formula	symmetry	method	average volume per atom [A^3/atom]
Ta₂NbCN₂	P3m1	r2SCAN	11.0
AuZn2	Fm-3m	WC	18.1
In5Sn	R32	PBEsol	25.8
ordered Cd₀.₅Hg₀.₅S	P4̄m2	revPBE+D3(BJ)	25.3